{"formula": "LaIrIn₂", "sg": "Cmcm", "case": "crystal structure from r2SCAN, cell edges a, c, b in order of increasing length", "xc": "HSE06", "ballistic conductance per unit area across the (001) plane [×10¹⁵ S/m²]": 0.418, "ballistic conductance per unit area across the (100) plane [×10¹⁵ S/m²]": 0.378, "ballistic conductance per unit area across the (010) plane [×10¹⁵ S/m²]": 0.350, "ballistic conductance per unit area across the (110) plane [×10¹⁵ S/m²]": 0.380, "ballistic conductance per unit area across the (101) plane [×10¹⁵ S/m²]": 0.395, "ballistic conductance per unit area across the (011) plane [×10¹⁵ S/m²]": 0.415}
{"formula": "amorphous indium-gallium oxide (2:1 In:Ga)", "case": "O atom (bonded to 3 In; 3.15 Å from the defect) at an O vacancy (charge 0; the missing O was bonded to 2 In and 1 Ga; nearest metals In at 1.7 Å, In at 1.7 Å, Ga at 2.6 Å, Ga at 3.1 Å and Ga at 3.3 Å)", "xc": "HSE06 on r²SCAN geometries", "remark": "such values missed their lab check; a learned potential made the glass; it may ionize in a larger cell", "oxygen-17 quadrupolar coupling C_Q [MHz]": 3.94}
{"formula": "gas-phase reaction Nb(NEtMe)5 + NH3 → Nb(NH2)(NEtMe)4 + HNEtMe", "xc": "transition-state theory on PBE0-D3(BJ)", "remark": "not checked against measurements; the barrier from the reactants' complex may be much higher", "log10 of the effective first-order rate constant in s⁻¹ for 100 Pa of coreactant at 200 °C": -2.0, "log10 of the effective first-order rate constant in s⁻¹ for 100 Pa of coreactant at 300 °C": -1.3, "log10 of the effective first-order rate constant in s⁻¹ for 100 Pa of coreactant at 400 °C": -0.8}
{"formula": "W at the coincidence boundary between Mo (110) and Ru (0001)", "case": "one impurity atom per 1.05 nm², near-coincidence match of 15:16 surface cells, in-plane rotation 24.7°, misfit accommodated by straining the ruthenium 3% and 0.9%", "xc": "PBEsol", "remark": "the same calculation in r2SCAN missed its lab check; an idealized interface, with no sites tried inside the Ru", "Rice-Wang embrittlement energy per solute atom, signed negative for embrittlers and positive for cohesion enhancers, solute ending up on the Ru fracture surface [eV]": 1.54}
{"formula": "W(O)H₂⁺ + O dissociation pathway of isolated WO₂H₂⁺", "xc": "ωB97M-V//ωB97X-D3(BJ)", "remark": "not checked against measurements", "dissociation energy (T = 0 K) [eV]": 4.02}
{"formula": "clean ruthenium (0001) surface", "case": "reaction HfCl4 → HfCl3* + Cl* at a full inhibitor layer of acetic acid (bound by AcOH → C2H3O2* + ½ H2; 7.6 per nm²), 1.57 nm² surface unit cell, gas-phase pressure of 10 Pa", "xc": "transition-state theory on r²SCAN+rVV10", "remark": "not checked against measurements; the inhibitors move aside, over an unknown barrier; with estimated vibrations", "log10 of the forward prefactor in s⁻¹ at 250 °C, with the adsorbed state as the initial state": 12.0, "log10 of the surface reaction rate constant relative to the adsorbed state, k in s⁻¹, T = 250 °C": -4.7}
{"formula": "H loss from SiHN(C(CH₃)(NCH₃))(CH₃)* to give SiN(C(CH₃)(NCH₃))(CH₃)* + H* on the Co(0001) facet", "xc": "RPBE//rev-vdW-DF2", "Ea from the adsorbed reactant [eV]": 0.77}
{"formula": "a single Ag adatom on W(110)", "xc": "transition-state theory on RPBE with r²SCAN+rVV10's prefactor", "remark": "the same calculation in r2SCAN+rVV10 missed its lab check on barriers", "Γ_hop per path in the easiest direction at 25 °C [s⁻¹]": 1e+09, "Γ_hop per path in the easiest direction at 100 °C [s⁻¹]": 3.5e+09, "Γ_hop per path in the easiest direction at 250 °C [s⁻¹]": 1.4e+10}
{"formula": "reactant complex of the gas-phase reaction HfCpCl3 + cyclo[NHSiH2NHSiH2] → Hf(cyclo[NSiH2NHSiH2])CpCl2 + HCl", "case": "singlet; second reactant: a molecular model of a silazane ring of two Si; surface modeled: silicon nitride", "xc": "r²SCAN-D4//ωB97X-D3(BJ)", "remark": "not checked against measurements; a structure keeps a stray imaginary mode", "relative enthalpy ΔH at 298 K (isolated reactants taken as zero) [kJ/mol]": -52.6}
{"formula": "the gas-phase reaction HfF4(OMe2) → HfF4 + Me2O", "xc": "PBE0-D3(BJ)", "interatomic distance from hafnium to the oxygen atom of the leaving ligand in the reactant [Å]": 2.342, "overall Wiberg-Mayer bond order between the leaving ligand and the rest of the complex": 0.26, "relaxed force constant of the breaking bond [N/m]": 77, "q_Bader(leaving ligand) in the reactant [e]": 0.06, "electronic bond dissociation energy without fragment relaxation [kJ/mol]": 112}
{"formula": "single substitutional Sn impurity in the surface plane of Pd(111)", "xc": "rev-vdW-DF2", "remark": "this method missed its lab check on pure metals", "substitutional energy of Sn at the Pd site (reference states: crystalline α-Sn and Pd) [eV]": -2.65, "segregation energy relative to the equivalent site 4.5 Å below the surface (negative if this site is favored) [eV]": -0.43}
{"formula": "substrate-free ZrO₂ film with a thickness of 4 cation layers, cut parallel to the (101) plane of the polar Pca21 crystal", "case": "uncapped clean surfaces, c-axis polar", "xc": "r²SCAN+rVV10", "remark": "not checked against measurements", "bulk-normalized polar displacement at the slab center (component along the bulk polarization) [%]": 47, "mid-film cation–anion polar displacement (in-plane magnitude) [Å]": 0.178, "mid-film polar displacement δz (cations relative to anions, z toward the positive face) [Å]": 0.016}